Simulation summary

Q: What does r²SCAN+rVV10 give for Sn8Zn3Cd4NiSb16 [I-4, tetragonal]?
A: The bulk modulus is 48 GPa.